crystal & space group & case & functional & remark & result \\
\hline
hydrogen interstitial (H_i) in amorphous Ga-Zn oxide with Ga:Zn = 1:5 & - & 150-atom supercell, sample 2 & r²SCAN & a learned potential made the glass; the activation energy is too high, to judge by measurements & minimax barrier for long-range diffusion starting at the lowest-energy site, charge state +1 1.62 eV \\
InMe3 adsorbed on hydroxylated α-Al2O3(0001), with 5.1 terminal OH and 5.1 bridging OH per nm² & - & coverage 0.73 per nm², intact & ωB97M-V//r2SCAN+rVV10 & not checked against measurements; partly dissociated, with a bond stretched by over 18%; a bond of the surface opens & adsorption energy, negative when adsorption is favourable -0.98 eV \\
ordered Hf$_{0.5}$Zr$_{0.5}$O$_2$ & Pc & C$_\text{O}$-W$_\text{Hf}$ associate, polar orthorhombic phase, Hf and Zr in alternate (001) planes, charge +1, spin 1/2, on the O site with 2 Hf and 1 Zr at a mean 2.11 Å, about C1 symmetry, nucleus: O with 2 Hf at 2.03 to 2.17 Å and 1 Zr at 2.15 Å, 2.7 Å from the atom with the most spin & r2SCAN on HSE06 geometries & this charge is never the stable one & ¹⁷O NQCC 1.65 MHz; site spin magnetisation (Voronoi-cell integration) 0.025 electrons \\
luzonite-type Ga$_{0.75}$Al$_{0.25}$As & - & B$_\text{Al}$, ordered alloy & r2SCAN with HSE06 band edges & - & only stable charge state q 0.00 e \\
hydroxylated β-Ga2O3(010), with 5.8 terminal OH and 5.8 bridging OH per nm² & - & Zr atom (in C9H17N2Zr; bonded to 2 N and 5 C, and to 3 O of the surface) of the adsorbed product of the step O-H* + ZrCp(NMe2)3 → O-Zr(C5H5)(NMe2)2* + HNMe2, coverage 0.73 per nm² & HSE06 ΔSCF on r2SCAN+rVV10 geometries & not checked against measurements; the product may have lower forms; less sure for a transition metal in a compound & zirconium 3d5/2 core-level binding-energy shift relative to gas-phase CpZr(NMe2)3 Zr bonded to 3 N and 5 C 0.77 eV \\
non-crystalline In–Ga–Zn oxide with [In]:[Ga]:[Zn] = 1:2:1 & - & nearest metal to an H on metal at an O vacancy holding one H (charge -1; with two electrons trapped on metals) & r2SCAN ΔSCF & not checked against measurements; a learned potential made the glass; some sites may ionize in a larger cell; some sites include a lasting rearrangement of the glass; most sites are probably less stable than at charge +1 & intersite spread in the chemical shift of the Zn 2p photoelectron binding energy (1σ, restricted to the 9 sites where that atom is Zn) 0.25 eV \\
Hf diffusion along the Σ7 (21-30)[0001] symmetric tilt grain boundary in hcp Ru & - & - & r²SCAN & this method missed its lab check & Q along [4-510] (formation + migration) 4.97 eV \\
hexagonal La$_2$O$_3$ & P-3m1 & Co$_\text{La}$, charge 0, spin 2, about Cs symmetry, nucleus: La with 7 O at 2.36 to 2.73 Å, 3.9 Å from the atom with the most spin, mean of 2 alike & DD-PBE0 on HSE06 geometries & - & site spin magnetisation (Voronoi-cell integration) 0.004 electrons \\
reaction Ni(dmap)2* → Ni(dmap)* + dmap* on Ni/Si-terminated NiSi(111) & - & dmap: 1-dimethylamino-2-propoxide & RPBE//rev-vdW-DF2 & - & E$_a$ from the adsorbed reactant 0.17 eV; transition-state energy relative to the gas-phase reactant -2.55 eV \\
Al2 Pt1 & Fm-3m & O at a vacancy of Pt near Pt on Al's site & LAK + defect scattering theory & not checked against measurements & dilute-limit defect resistivity per at.% 17.4 μΩ cm per at.% \\
amorphous indium zinc oxide with an atomic In:Zn ratio of 1:1 & - & O atom (of those within 4 Å) whose 1s level changes most at an O vacancy holding one H (charge -1; with two electrons trapped on metals) & r²SCAN & such values missed their lab check; a learned potential made the glass; most sites may ionize in a larger cell; some sites aren't minima in HSE06; most sites are probably less stable than at charge +1 & unsigned ¹⁷O QCC (C_Q), avg. of 18 sites 3.02 MHz; unsigned ¹⁷O QCC (C_Q), min. over 18 sites 1.89 MHz; largest absolute ¹⁷O quadrupole coupling constant C_Q among 18 sites 4.86 MHz; site-to-site variation in the absolute ¹⁷O quadrupole coupling constant C_Q (1σ, 18 sites) 0.77 MHz; mean magnitude of the ¹⁷O quadrupolar coupling constant C_Q over the 8 sites coordinated by 2 In and 2 Zn 2.87 MHz; mean magnitude of the ¹⁷O quadrupolar coupling constant C_Q over the 3 sites coordinated by 3 In and 1 Zn 2.61 MHz \\
gaseous SnF4(NHMe2) & - & name: (dimethylamine)tetrafluorotin & G0W0@ωB97X-D3(BJ)//ωB97X-D3(BJ) & not checked against measurements & IE of occupied level 20, numbered from the top with degenerate levels merged 36.0 eV \\
ordered In$_{0.25}$Al$_{0.75}$As & P-43m & Pt$_\text{i}$, ordered alloy & r2SCAN with HSE06 band edges & a lower state may be missing; a charge may not be stable & highest stable charge state 2 e; lowest stable charge state q -1 e \\
zinc-blende GaAs & F-43m & As on Ga's site next to a vacancy of Ga, charge 0, spin 1/2, about C1 symmetry, nucleus: As with 3 Ga at 2.41 to 2.45 Å, 3.67 Å from the atom with the most spin & HSE06 & probably depends on the cell's size & C$_Q$(⁷⁵As) -49.6 MHz; EFG asymmetry parameter η 0.14; site spin magnetisation (Voronoi-cell integration) 0.049 electrons; atomic s spin population ρ$_s$ (PAW sphere) 0.005 electrons; PAW-sphere p spin population of the atom 0.024 electrons; d-orbital spin population in the atom's PAW sphere 0.001 electrons \\
2H-AlN & - & Pd$_\text{Al}$, charge 0, spin 3/2, about C3v symmetry, nucleus: Al with 4 N at 1.87 to 1.90 Å, 3.11 Å from the atom with the most spin, mean of 3 alike & PBEsol on HSE06 geometries & - & quadrupole coupling constant C$_Q$(²⁷Al) 2.50 MHz; site spin magnetisation (Voronoi-cell integration) 0.009 electrons \\
cubic diamond (C) & - & Mg$_\text{C}$-O$_\text{C}$ associate, charge +1, spin 3/2, about Cs symmetry, nucleus: C with 4 C at 1.53 to 1.55 Å, 2.33 Å from the atom with the most spin, mean of 2 alike & HSE06 & the ground state is unsure & A(¹³C) principal value (smallest in magnitude) 11.9 MHz; principal ¹³C hyperfine coupling constant of intermediate magnitude 12.0 MHz; largest-magnitude principal value of the ¹³C hyperfine tensor 17.5 MHz; core-polarization contribution to the ¹³C isotropic hyperfine coupling constant -1.55 MHz \\